First-principles data

Within r2SCAN, Sc-doped Σ5 (310)[001] symmetric tilt grain boundary of bcc Mo (substituting on the most compressed Mo site, one solute atom per 0.78 nm²) (remark: this method missed its lab check) is found to have a segregation energy relative to a substitutional site in bulk Mo (negative = favorable segregation) of 0.12 eV.